DFT results

- Hf$_{2}$O$_{8}$SiZr (P-42m, #111): r2SCAN (remark: doubtful: two programs disagree under PBEsol) extinction coefficient at 193 nm 0.558
- B$_{2}$Mn (P6/mmm, #191), -1.2% strain applied along the [0001] axis: PBEsol mean transverse strain 0.222 %
- L12 Pd$_{3}$V, +4.5% strain along the [001] axis, no transverse cell relaxation: r2SCAN mean distance to the nearest neighbour 2.741 Å, shortest distance from Pd to its first shell of neighbours 2.741 Å, longest distance from Pd to its first shell of neighbours 2.804 Å
- LaPPt$_{2}$ (Cmmm, #65): HSE06 theoretical band gap 0.00 eV